First-principles data

1. hexagonal uranium(V,VI) oxide, relaxed from orthorhombic Amm2: OFR2 net moment 0.18 μB/atom